DFT results

crystal & case & functional & remark & slab valence band maximum (VBM) including surface states, relative to vacuum, before reaction [eV] & energy of the lowest unoccupied state of the initial slab, referenced to vacuum [eV] & Δμ_z per cell (TS − initial surface, z pointing out of the surface) [e Å] \\
\hline
a-SiO2 (1.4 free OH nm⁻²) & etch step (*O)SiF3 + H2O(g) → *OH + SiF3(OH)(g) (H2O breaking the last Si-O back bond; once the site has reacted with 2 HF), Si site with initial Si-F bond lengths of 1.56, 1.57 and 1.58 Å and Si-O of 1.59 Å, cleavage of the 1.59 Å bond, 1.45 nm² surface cell & r²SCAN+rVV10 & one patch of a glass that a learned potential made; one site of one small amorphous model; the surface is metastable, as it has a lower form & -8.31 & -2.38 & -0.05 \\